Computed values

compound & case & theory & remark & result \\
\hline
initially bare Mo(100), then modified (added N: 1.3 per nm²) & recoil ejection of MoN from the surface, kick along the outward normal to the group MoN as a whole with ligands that it shared with its neighbours, which has 9 Mo-Mo and 4 N-Mo bonds to the surface and whose Mo lies 0.60 Å below the highest atom, 0.79 nm² cell at 0 K & DFT-r2SCAN & this method missed its lab check on differences between elements' cohesive energies; r2SCAN probably overstates the slab's magnetism & single-point removal energy of neutral MoN with no geometry optimization 11.02 eV \\
pristine Cu(111) after an uptake of 6.1 Cl atoms nm⁻² & recoil ejection of CuCl from the surface, kick along the outward normal to the group CuCl as a whole with ligands that it shared with its neighbours, which has 9 Cu-Cu and 2 Cl-Cu bonds to the surface and whose Cu lies 1.86 Å below the highest atom, 0.66 nm² cell at 0 K & r2SCAN+rVV10 on r2SCAN geometries & the same calculation in r2SCAN missed its lab check on differences between elements' cohesive energies & single-point removal energy of neutral CuCl with no geometry optimization 5.20 eV \\
H/Si(110) at 1 ML on top Si sites, with an excess of 3.2 H per nm² & recoil ejection of SiH3 from the surface, center-of-mass impulse on SiH$_{3}$ along the outward normal, with its Si atom 0.91 Å below the highest atom and 1 Si-Si bond to the substrate, cell area 1.25 nm², T = 0 K & HSE06 on r2SCAN geometries & the same calculation in r2SCAN missed its lab check on differences between elements' cohesive energies & single-point removal energy of neutral SiH$_{3}$ with no geometry optimization 2.90 eV \\
α-Al$_{2}$O$_{3}$(0001), initially bare, with O replaced by 2 Cl at 2.9 per nm² & recoil ejection of AlCl from the surface, kick along the outward normal to the group fragment of 1 Al and 1 Cl as a whole, which has 2 Al-O and 2 Al-Cl bonds to the surface and whose Al lies 1.64 Å below the highest atom, 1.37 nm² cell at 0 K & PBEsol on r2SCAN geometries & not checked against measurements & frozen-atom removal energy (to take neutral fragment of 1 Al and 1 Cl far away with every atom frozen) 9.65 eV \\
bare 4H-SiC(11-20) & recoil ejection of Si from the surface, Si bonded to 3 C atoms of the slab and 0.23 Å lower than the highest atom, initial velocity along the outward normal, 1.07 nm² supercell, T = 0 K & HSE06 on r2SCAN geometries & not checked against measurements & unrelaxed removal energy of neutral Si (all atoms fixed) 11.39 eV \\
fluorinated bixbyite In2O3(111), with 10.1 F per nm² & recoil ejection of F from the surface, kick along the outward normal to the F atom, which has 2 F-In bonds to the surface and lies 0.39 Å below the highest atom, 1.78 nm² cell at 0 K & RPBE on r2SCAN geometries & not checked against measurements & unrelaxed removal energy of neutral F (all atoms fixed) 4.60 eV \\
Si0.5Ge0.5(100)-(2×1), with one H on each dimer atom, then modified (added O: 6.5 per nm²) & recoil ejection of SiH from the surface, kick along the outward normal to the group SiH as a whole, which has 3 Si-O bonds to the surface and whose Si lies 1.21 Å below the highest atom, 1.22 nm² cell at 0 K & r2SCAN+rVV10 on r2SCAN geometries & not checked against measurements & single-point removal energy of neutral SiH with no geometry optimization 14.57 eV \\
clean GaAs(110) surface after addition of 8.9 Cl/nm² & recoil ejection of GaCl3 from the surface, 1.35 nm² cell, 0 K, initial velocity along the outward normal given to the whole GaCl$_{3}$ unit, which is anchored by 1 Ga-Cl bond and whose Ga sits 1.78 Å below the top atom & RPBE on r2SCAN geometries & not checked against measurements & single-point removal energy of neutral GaCl$_{3}$ with no geometry optimization 0.29 eV \\
pristine W(110) after an uptake of 7.1 H atoms nm⁻² & recoil ejection of H from the surface, H recoil perpendicular to and away from the surface, outermost site, 3 H–W surface bonds, cell area 0.85 nm², 0 K & PBEsol on r2SCAN geometries & the same calculation in r2SCAN missed its lab check on differences between elements' cohesive energies & unrelaxed removal energy of neutral H (all atoms fixed) 3.20 eV \\
amorphous SiO$_{2}$ with free surface OH in reconstructed form, with HF added at 5.5 per nm² & recoil ejection of SiF2(OH) from the surface, 1.45 nm² cell, 0 K, initial velocity along the outward normal given to the whole SiF$_{2}$(OH) unit, which is anchored by 1 Si-O bond and whose Si sits 1.40 Å below the top atom & RPBE on r2SCAN geometries & not checked against measurements; a learned potential made the glass & single-point removal energy of neutral SiF$_{2}$(OH) with no geometry optimization 6.52 eV \\
bare Cu$_{2}$O(111) slab & recoil ejection of O from the surface, O bonded to 3 Cu atoms of the slab and 0.01 Å lower than the highest atom, initial velocity along the outward normal, 1.24 nm² supercell, T = 0 K & r2SCAN+rVV10 on r2SCAN geometries & not checked against measurements & unrelaxed removal energy of neutral O (all atoms fixed) 6.74 eV \\
initially bare amorphous HfO2, then modified (O replaced by 2 Cl: 0.8 per nm²) & recoil ejection of Cl from the surface, kick along the outward normal to the Cl atom, which has 2 Cl-Hf bonds to the surface and lies 0.44 Å below the highest atom, 1.19 nm² cell at 0 K & RPBE on r2SCAN geometries & not checked against measurements; a learned potential made the glass & unrelaxed removal energy of neutral Cl (all atoms fixed) 5.24 eV \\
F-modified TiN(100) (N → 3 F, 1.4 per nm²), initially bare & recoil ejection of TiF2 from the surface, outward kick normal to the surface on all of TiF$_{2}$ including shared ligands, 4 Ti-N and 4 F-Ti bonds to the surface, Ti 1.79 Å below the highest atom, A = 0.71 nm², T = 0 K & DFT-r2SCAN & not checked against measurements & single-point removal energy of neutral TiF$_{2}$ with no geometry optimization 9.13 eV \\
adsorbate-free Ni(110) & recoil ejection of Ni from the surface, Ni given momentum along the outward surface normal, 7 Ni-Ni bonds to the rest of the surface, no atom above it, 0.68 nm² cell, 0 K & r2SCAN+rVV10 on r2SCAN geometries & the same calculation in r2SCAN missed its lab check on differences between elements' cohesive energies & unrelaxed removal energy of neutral Ni (all atoms fixed) 5.42 eV \\
rearranged form of amorphous InGaZnO4 with OH, then modified (added HCl: 5.2 per nm²) & recoil ejection of H2O from the surface, kick along the outward normal to the group H2O as a whole, which has no covalent bonds to the surface and whose O lies 1.08 Å below the highest atom, 1.16 nm² cell at 0 K & r2SCAN+rVV10 on r2SCAN geometries & not checked against measurements; a learned potential made the glass & single-point removal energy of neutral H$_{2}$O with no geometry optimization 1.31 eV \\